1. Mo(110) on TiO2(101) (anatase structure): r2SCAN+rVV10 (remark: this method failed a lab check: a work of adhesion's change between two substrates) work of separation 1.83 J/m², W_ad (capped at 2γ_metal) 1.83 J/m², wetting angle θ 117 degrees
2. InGaSb2–amorphous AlTaO4 interface: dielectric-dependent PBE0 (remark: a learned potential made the glass; this method failed its lab check) calculated E_g,ins 6.361 eV
3. HfO2(010) [Pbca] with an orthorhombic HfSi2(010) overlayer: r2SCAN+rVV10 (remark: this method failed a lab check: work of separation) work of separation 2.48 J/m²
4. tetragonal SnO2(100)/cubic Ge(110) interface: r2SCAN+rVV10 with HSE06 band edges valence-band offset (SnO2 minus Ge) -3.31 eV, conduction-band offset (SnO2 minus Ge) -1.13 eV
5. Hf3Ta gate on amorphous Al2O3: r²SCAN (remark: a learned potential made the glass; this method failed a lab check: effective work function on HfO₂) metal gate effective work function 3.585 eV
6. VCoSi on CdSe(0001): r²SCAN areal energy density of the interface 1.58 J/m²
7. rhombohedral ScAlCO(01-12) with a rhombohedral Bi(01-12) overlayer: r2SCAN+rVV10 shortest nearest-neighbour distance across the interface 2.36 Å, interface dipole potential 1.04 eV
8. La2O3(0001) with a Hf(0001) overlayer: r2SCAN+rVV10 metal–substrate distance 1.23 Å
9. W(100)–1L-PbI2 interface: r2SCAN+rVV10 with HSE06 band edges (remark: the sheet didn't stay whole; this method failed a lab check: a barrier's change between two contacts, against spectra) Schottky barrier Φ_p 1.319 eV
10. monoclinic Bi2O3(010) with an orthorhombic Na2S5(011) overlayer: r2SCAN+rVV10 work of separation 0.32 J/m², shortest nearest-neighbour distance across the interface 2.21 Å, interface dipole potential 0.19 eV
11. In0.125Al0.875As0.3125P0.6875/AlAs1−xPx (x = 0.0625) heterojunction, (001) orientation, at the in-plane lattice constant of GaAs: HSE06+SOC conduction-band offset (AlAs0.9375P0.0625 minus In0.125Al0.875As0.3125P0.6875) 0.179 eV, valence-band offset (In0.125Al0.875As0.3125P0.6875 minus AlAs0.9375P0.0625) -0.151 eV, calculated band gap E_g of In0.125Al0.875As0.3125P0.6875 1.959 eV, calculated band gap E_g of AlAs0.9375P0.0625 1.987 eV
12. half-Heusler DyNiSb(110) with a tetragonal BaSrTi2O6(100) [perovskite (110)] overlayer: r2SCAN+rVV10 work of separation 1.66 J/m², shortest nearest-neighbour distance across the interface 2.00 Å, interface dipole potential 0.18 eV
13. amorphous Ta0.9Sr0.1O2.35 on Si: r2SCAN with hybrid band edges (remark: a learned potential made the glass; this method failed its lab check) electron tunneling barrier 0.849 eV, hole tunneling barrier 3.768 eV
14. WC-type MoP(10-11)/tetragonal MgSiAs2(001): r2SCAN+rVV10 with HSE06 band edges (remark: this method failed a lab check: a barrier's change between two metals on one substrate) Schottky barrier Φ_n 1.04 eV, Schottky barrier Φ_p 0.72 eV
15. Al0.4375Ga0.5625As0.4375Sb0.5625/In0.5625Al0.125Ga0.3125As heterojunction, (001) orientation, at the in-plane lattice constant of InP: HSE06+SOC conduction-band offset (In0.5625Al0.125Ga0.3125As minus Al0.4375Ga0.5625As0.4375Sb0.5625) -0.825 eV, valence-band offset (Al0.4375Ga0.5625As0.4375Sb0.5625 minus In0.5625Al0.125Ga0.3125As) 0.312 eV, calculated band gap E_g of Al0.4375Ga0.5625As0.4375Sb0.5625 1.284 eV, calculated band gap E_g of In0.5625Al0.125Ga0.3125As 0.771 eV
16. chalcopyrite AgInTe2(110)/tetragonal CdZnTe2(112) [zincblende (110)] interface, coincidence cell 2: r2SCAN+rVV10 (remark: not checked against measurements) valence-band offset (AgInTe2 minus CdZnTe2) 0.23 eV, conduction-band offset (AgInTe2 minus CdZnTe2) -0.50 eV
17. NiSi deposited on Ge(001): r2SCAN with HSE06 band edges Schottky barrier Φ_n 0.58 eV, Schottky barrier Φ_p 0.08 eV
18. P21/m MoTe2(001) on P-3m1 Ni2In3(01-11): r2SCAN+rVV10 work of separation 0.77 J/m², shortest nearest-neighbour distance across the interface 2.50 Å, contact potential difference 0.30 eV
19. tetragonal ZnSiAs2(110)/tetragonal InGaP2(112) [zincblende (110)] interface, coincidence cell 3: r2SCAN+rVV10 (remark: not checked against measurements) valence-band offset (ZnSiAs2 minus InGaP2) 0.23 eV, conduction-band offset (ZnSiAs2 minus InGaP2) 0.17 eV
20. In0.375Al0.0625Ga0.5625P/GaAs heterojunction, (001) orientation, at the in-plane lattice constant of GaAs: HSE06+SOC conduction-band offset (GaAs minus In0.375Al0.0625Ga0.5625P) -0.290 eV, valence-band offset (In0.375Al0.0625Ga0.5625P minus GaAs) -0.455 eV, calculated band gap E_g of In0.375Al0.0625Ga0.5625P 2.049 eV, calculated band gap E_g of GaAs 1.304 eV
21. IrO2 on InP(001): r2SCAN with HSE06 band edges (remark: this method failed a lab check: a barrier's change between two contacts on one III–V crystal; this method failed a lab check: a barrier's change between two nitrides or other such compounds on Si or Ge) Schottky barrier Φ_n 0.37 eV, Schottky barrier Φ_p 0.97 eV
22. trigonal B2O3(01-11)/rhombohedral MoS2(0001) interface: r2SCAN+rVV10 with HSE06 band edges valence-band offset (B2O3 minus MoS2) -4.03 eV, conduction-band offset (B2O3 minus MoS2) 3.07 eV
23. tetragonal PdS(001) with a β′-TaRu(101) overlayer: r2SCAN+rVV10 (remark: this method failed a lab check: work of separation) work of separation 3.41 J/m²
24. ZrC deposited on 6H-SiC(000-1): r2SCAN with HSE06 band edges (remark: this method failed its lab check) Schottky barrier Φ_n 1.50 eV, Schottky barrier Φ_p 1.41 eV
25. perovskite GdGaO3(001) with an orthorhombic BaAg2(011) overlayer: r2SCAN+rVV10 (remark: this method failed a lab check: work of separation) work of separation 1.25 J/m²
26. Pt3Os on amorphous HfO2: r²SCAN (remark: a learned potential made the glass) work function Φ of the detached electrode 5.266 eV, unrelaxed W_sep 1.352 J/m²
27. Fm-3m PbSe(111) on P63/mmc WS2(0001): r2SCAN+rVV10 with HSE06 band edges valence-band offset (PbSe minus WS2) 1.02 eV
28. V(110) on Hf-ended SrHfO3(101) (orthorhombic perovskite structure): r2SCAN+rVV10 (remark: this method failed a lab check: a work of adhesion's change between two substrates) work of separation 2.03 J/m², W_ad (capped at 2γ_metal) 2.03 J/m², wetting angle θ 108 degrees
29. HfZn2 deposited on 4H-SiC(0001): r²SCAN areal energy density of the interface 0.82 J/m²
30. orthorhombic W2C(101) with a cubic Mo3Ge(111) overlayer: r2SCAN+rVV10 work of separation 5.40 J/m², shortest nearest-neighbour distance across the interface 2.10 Å, contact potential difference -0.27 eV
31. KTaxNb1−xO3 (x = 0.25)/PbSnO3 heterojunction, (001) orientation, at the in-plane lattice constant of PbSnO3: a dielectric-dependent hybrid+SOC valence-band offset (KTa0.25Nb0.75O3 minus PbSnO3) -0.330 eV, calculated band gap E_g of KTa0.25Nb0.75O3 2.870 eV, calculated band gap E_g of PbSnO3 3.003 eV
32. tetragonal Ba2SnO4(001) with a cubic Cu3Au(100) overlayer: r2SCAN+rVV10 (remark: this method failed a lab check: work of separation) work of separation 0.83 J/m²